First-principles data

* reaction N2H4* → 2 NH2* on Ru(0001) precovered with 2.9 tmm per nm², 1.02 nm² cell, tmm: trimethylenemethane: optB88-vdW//rev-vdW-DF2 (remark: the same calculation in rev-vdW-DF2 missed its lab check on clean surfaces' barriers; any barrier to entering the layer is left out) TS energy vs. gas-phase reactant -0.26 eV
* extra oxygen atom in an interstitial position near the boundary between Al2O3 (amorphous) and MoS2 (monolayer), at a depth of 5.5 Å in amorphous Al2O3 from interface 1, bonded to 2 Al + 1 O for q = +1 and to 3 Al for q = -2: HISS (remark: one site in one model; not converged with the cell's size; its depth differs with its charge; the same calculation in HSE06 missed its lab check) U_eff (q = -1) -0.32 eV
* (10-10) face of AlN whose topmost Al atoms each carry one NH2 and whose topmost N atoms each carry one H, band of the bend of NH bonded to Al and Si (one mode per cell) at the reacting site after the step N-H* + SiMe3(NMe2) → N-SiMe3* + HNMe2, slab model with a cell area of 0.9 nm²: r2SCAN+rVV10 (remark: the product may have lower forms) harmonic vibrational frequency 1185 cm-1
* o-HfO2 [Pca2_1], (Mg_Hf–Ti_Hf) defect complex, charge -1, spin 1/2, about C1 symmetry, nucleus: O with 3 Hf at 2.03 to 2.22 Å, 2.58 Å from the atom with the most spin: r2SCAN on HSE06 geometries (remark: this charge is never the stable one; the electron may be partly the host's own) nuclear quadrupole coupling constant of ¹⁷O 1.95 MHz, net unpaired spin inside the atomic Voronoi polyhedron 0.090 electrons
* one Nb atom in Mo(100) (substitutional site, top surface layer): rev-vdW-DF2 (remark: a whole plane shifted sideways, so it may depend on the slab's size) z(Nb) − z(top atoms of clean surface) 0.11 Å, displacement Δr of Nb from its nominal lattice site 0.31 Å, nearest-neighbor Nb–Mo distance 2.58 Å, Bader net atomic charge Q(Nb) 0.39 e, max. host atom displacement 0.33 Å
* aqueous-phase [Zn(C2H4NO2)3]−, octahedral, singlet, ligand bound by 3 amine N and 3 carboxyl O; ligand, in any protonation state: glycinate: ωB97M-V/SMD//B3LYP-D4 with 12 explicit outer waters total charge on the outer waters from IAO population analysis -0.48 e
* ordered AlSb0.75As0.25 [P-43m], Na_Al, alloy with an ordered atomic arrangement: DD-RSH-CAM (remark: not converged with the cell's size; spin-orbit coupling matters here, and is left out) acceptor ionization energy (-1/0) 0.32 eV, E_CBM - E(-1/0) 1.16 eV
* Al3Nb [I4/mmm], molybdenum diffusing by the vacancy mechanism, starting from an Mo_Al–V_Al pair, whose minimum-energy arrangement puts Mo on the Nb sublattice: r²SCAN (remark: this method missed its lab check; an upper bound) activation energy for diffusion with a frozen-in vacancy concentration 0.75 eV
* amorphous SiO2 slab bearing 4.1 OH per square nanometer of surface, band of the Si-O stretch of O bonded to Hf and Si (the higher in wavenumber of 2 such; one mode per cell) at the reacting site after the step (O)2Hf(NEtMe)2* + H2O → (O)2Hf(NEtMe)(OH)* + HNEtMe (earlier: Hf(NEtMe)4 binds at O-H and loses NEtMe as HNEtMe, then the grafted group loses NEtMe as HNEtMe to another O-H), slab model with a cell area of 1.5 nm²: GGA-PBEsol (remark: one small patch, and a learned potential made the glass; the product may have lower forms) d_avg of the bonds involved in the stretching mode 1.614 Å
* amorphous Ga-Zn-O with Ga:Zn = 1:2, Zn atom (bonded to 4 O at 1.97 to 2.06 Å), pristine structure from quench run 3: LAK on r2SCAN geometries (remark: such values missed their lab check; a learned potential made the glass) C_Q(⁶⁷Zn) 17.5 MHz
* alpha-GaN, (Ca_Ga–Ge_Ga) defect complex, charge +1, spin 1/2, about C1 symmetry, nucleus: Ge with 4 N at 1.83 to 1.89 Å, part of the defect, 4.92 Å from the atom with the most spin: HSE (remark: the isotropic part lacks core polarization) ⁷³Ge principal hyperfine coupling constant of smallest magnitude 0.07 MHz, ⁷³Ge A-tensor principal component (second largest in magnitude) 0.13 MHz, ⁷³Ge principal hyperfine coupling constant (largest in magnitude) 0.14 MHz
* CF4 adsorbed on Ge(100)-(2×1), with one OH and one H on each dimer, and every OH on the same side of the row, coverage 0.78 per nm², intact: ωB97M-V//r2SCAN+rVV10 (remark: not checked against measurements) Ead (negative values indicate attraction to the surface) -0.25 eV
* MoF6* → MoF5* + F* on I-precovered, Si-terminated Mo3Si(110) (5.2 I/nm²), periodic surface cell of 1.35 square nanometres: harmonic transition-state theory on r2SCAN+rVV10//rev-vdW-DF2 (remark: the same calculation in rev-vdW-DF2 missed its lab check on clean surfaces' barriers; any barrier to entering the layer is left out; may be too fast, as any rise to the separated fragments isn't counted) log10(reaction probability per collision from the gas) at 300 °C, site blocking by the layer ignored 0.0
* O-vacancy center near the interface of a nitrided SiO2 gate dielectric on polar-oriented 4H-SiC, 0.6 Å into the amorphous SiO2 from interface 2, the C face, (000-1), of 4H-SiC against nitrided SiO2, total charge +1, reaction: among the atoms of Si-H-C, a step that breaks C-H and forms C-Si and O-H: HISS (remark: one path at one site in one model; a more direct path may be much lower; the products have a lower arrangement; not checked against measurements) backward barrier 2.07 eV
* α-In2Se3-type monolayer of GaInSe2Te with Se-Ga-Te-In-Se stacking from the bottom, relaxation started from the polar configuration with the tetrahedral metal site below the octahedral one: HSE06 on r2SCAN+rVV10 geometries (remark: not checked against measurements; rough, as the gap is nearly or fully closed; another form is lower than the polar one) out-of-plane polarization P_2D (positive upward) -10.30 pC/m, ΔV (vacuum above minus vacuum below) -1.163 V
* 4H-CSi, Be_C, 4H polytype, charge -1, spin 1/2, on the quasi-cubic site of C, about Cs symmetry, nucleus: C with 4 Si at 1.86 to 1.90 Å, 3.19 Å from the atom with the most spin, mean of 2 alike: DD-PBE0 on HSE06 geometries A_iso(¹³C) 3.09 MHz, ¹³C anisotropic hyperfine parameter b (A∥ = a + 2b) 1.83 MHz, net unpaired spin inside the atomic Voronoi polyhedron 0.014 electrons
* SrF2(111), reaction Sr(CO)* + CO(g) → Sr(CO)2* at a top Sr atom (originally bonded to 7 F), 1.29 nm² cell: r2SCAN+rVV10 (remark: not checked against measurements; a state may be metastable) ligand uptake energy (negative = exothermic) 1.67 eV
* amorphous In-Ga-O with In:Ga = 1:5, In atom (bonded to 5 O; 3.61 Å from the defect) at an O vacancy holding one H (charge -1; as H on metal; the missing O was bonded to 3 Ga; nearest metals Ga at 2.0 Å, Ga at 2.2 Å, Ga at 2.2 Å, Ga at 3.4 Å and In at 3.5 Å): r²SCAN (remark: not checked against measurements; a learned potential made the glass; it may ionize in a larger cell; metals trap two of the electrons, and in HSE06 such forms are almost never as stable as charge +1; without the cell's charged background, about 0.2 eV higher per unit of positive charge; with the core hole its sign may differ) In 1s binding energy shift in the initial-state approximation, relative to the In mean in the pristine film 0.09 eV, initial-state In 1s core-level shift (CLS) from the same atom's binding energy in the pristine structure -0.08 eV
* W(CO)6 adsorbed on hydroxylated wurtzite ZnO(0001) with 5.6 bridging OH per nm², non-dissociative adsorption, θ = 0.92 nm⁻²: r2SCAN+rVV10 (remark: the slab has an unscreened polarization field; a bond of the surface opens) energy cost of deforming the surface to its adsorbed geometry 2.90 eV, molecular deformation energy on adsorption 2.20 eV, interaction energy of adsorbate and substrate frozen in their adsorbed geometries -6.55 eV, nonlocal correlation contribution to the adsorption energy (dispersion) -0.60 eV
* amorphous-phase Ga2O3, Ga atom (bonded to 6 O; 2.61 Å from the defect) at interstitial H (charge -1; as a hydroxyl; nearest metals Ga at 2.4 Å, Ga at 2.6 Å, Ga at 2.8 Å, Ga at 2.8 Å and Ga at 2.9 Å): r²SCAN (remark: such values missed their lab check; a learned potential made the glass; metals trap two of the electrons) ⁷¹Ga quadrupole coupling C_Q (eQV_zz/h) 12.8 MHz, asymmetry parameter of the nuclear quadrupole interaction 0.53
* reaction RhCp(CO)2* → RhCp(CO)* + CO* on Rh(211) precovered with 11.2 H per nm², periodic surface cell of 1.78 square nanometres: optB88-vdW//rev-vdW-DF2 (remark: the same calculation in rev-vdW-DF2 missed its lab check on clean surfaces' barriers; an adsorbate's ring lies on the surface, and has nearly left its metal) forward barrier Ea,fwd, referenced to the adsorbed reactant 0.21 eV
* Al-for-Ru substitution at the Σ9 (221)[1-10] STGB of CsCl-type RuAl, areal concentration: one antisite defect in every 0.80 nm²: RPBE (remark: not checked against measurements) segregation energy at the most stable site, relative to a substitutional site in bulk RuAl (negative = favorable segregation) -0.72 eV
* Ti5Si3 [P63/mcm], Fe migration by the vacancy mechanism, on Ti's site, paired with a vacancy of Ti, rich limits set by the pure elements or spontaneous vacancies, ignoring other compounds: PBEsol on r2SCAN geometries (remark: the same calculation in r2SCAN missed its lab check; a lower path may be missing; diffusion in real samples may be far faster) activation energy of diffusion with equilibrium vacancies, Ti-rich 5.67 eV, activation energy of diffusion with equilibrium vacancies, Si-rich 4.33 eV
* polar orthorhombic (Pca21) ZrO2 with Ta on 6.25% of the cation sites and N on 3.12% of the anion sites, cell relaxed to zero stress, single Zr30Ta2O62N2 SQS, all units switched together via the tetragonal structure: GGA-PBEsol (remark: not checked against measurements) switching barrier Eb 42.7 meV per formula unit, energy of the switched state relative to the initial state, with the dopant sites unchanged 0.5 meV per formula unit, ½ΔP on switching, c-axis component 54.2 μC/cm2
* shorted BaTiO3-based FeCAP (P4mm phase, (001) orientation) with Pt(001) electrodes, 25 cation planes (BaO termination), fcc Pt in-plane strained to match the film, abrupt single-domain, at the interface P points toward: r2SCAN+rVV10 (remark: not checked against measurements) number of contacts from film Ba to electrode Pt, normalized by interface area 31.8 per nm², shortest Ba(film)–Pt(electrode) distance 3.15 Å, mean interfacial bond length between film Ba and electrode Pt 3.98 Å
* adsorbate-free Cu (111) facet, N atom (bonded to H and 2 C, and to Cu of the surface) of intact adsorbed HNEtMe, θ = 1.14 nm⁻²: PBEsol ΔSCF on r2SCAN+rVV10 geometries (remark: its lab check passed, but had no case like this) N 1s core-level binding energy (CLBE, Fermi-level reference, aligned to one measured peak) 399.69 eV
* hydroxylated anatase TiO2(001), with 4.7 terminal OH per nm², C atom (bonded to 3 H and S) of intact adsorbed MeSH, coverage 0.78 per nm²: PBEsol ΔSCF on r2SCAN+rVV10 geometries (remark: not checked against measurements; the real surface's full reconstruction is left out) core-level C 1s binding-energy shift (relative to C bonded to 3 H and S in gaseous MeSH) -0.86 eV
* surface-bound cyclo-C(CH)CHCHCHCH on Si-terminated, (210)-oriented HfSi (unit cell with b < c < a): RPBE//rev-vdW-DF2 (remark: the same calculation in rev-vdW-DF2 missed its lab check) formation energy with CH4(g) and H2(g) as reference states 8.00 eV
* rock-salt MgO, (F_O–Va_Mg) defect complex, charge +1, spin 1, about Cs symmetry, nucleus: O with 5 Mg at 2.04 to 2.08 Å, 3.04 Å from the atom with the most spin, mean of 2 alike: HSE (remark: HSE06, which gave the structure, may spread the hole too far) isotropic ¹⁷O hyperfine constant A_iso -6.36 MHz, uniaxial hyperfine constant b of the oxygen-17 nucleus (A∥ = a + 2b) -8.55 MHz, nuclear quadrupole coupling constant of ¹⁷O -1.39 MHz, nuclear quadrupole coupling asymmetry η 0.53, net unpaired spin inside the atomic Voronoi polyhedron 0.114 electrons, s-projected spin magnetization within the atom's PAW sphere 0.003 electrons
* zinc-blende GaP [F-43m], Zn on Ga's site next to Zn on Ga's site, charge -1, spin 1/2, about C2v symmetry, nucleus: Ga with 4 P at 2.34 to 2.37 Å, 4.5 Å from the atom with the most spin, mean of 4 alike: PBEsol on HSE06 geometries (remark: probably depends on the cell's size; the isotropic part lacks core polarization) Fermi contact term for ⁶⁹Ga -10.8 MHz, anisotropic part (A∥ − a_iso)/2 of the ⁶⁹Ga hyperfine interaction -0.48 MHz
* bare Cu2O(111), surface Cu atom (bonded to 2 O; 0.7 Å below the adsorbate-free surface's top heavy atom) beside reacted GaMe3 (split into C2H6Ga (on O) and CH3O (with O from the slab, with no bond to the surface)), coverage 0.81 per nm²: HSE06 ΔSCF on r2SCAN+rVV10 geometries (remark: its lab check passed, but had no case like this; another termination may be more stable; the surface is metastable, as it has a lower form; includes a rearrangement of the slab; other products may be lower; less sure for a transition metal in a compound) Cu 2p3/2 core-level shift with respect to the substrate line 0.23 eV
* HfZrO4 [Pc], C on O's site next to Ga on Hf's site, polar orthorhombic phase, Hf and Zr in alternate (001) planes, charge 0, spin 1/2, on the O site with 2 Hf and 1 Zr at a mean 2.11 Å, about C1 symmetry, nucleus: O with 1 Ga at 1.95 Å and 2 Zr at 2.02 to 2.10 Å, 2.96 Å from the atom with the most spin: HSE (remark: this charge is never the stable one) isotropic ¹⁷O hyperfine constant A_iso -7.94 MHz, uniaxial hyperfine constant b of the oxygen-17 nucleus (A∥ = a + 2b) -2.65 MHz, net unpaired spin inside the atomic Voronoi polyhedron 0.017 electrons, s-projected spin magnetization within the atom's PAW sphere 0.001 electrons, net p-electron spin within the atom's projector augmented-wave sphere 0.011 electrons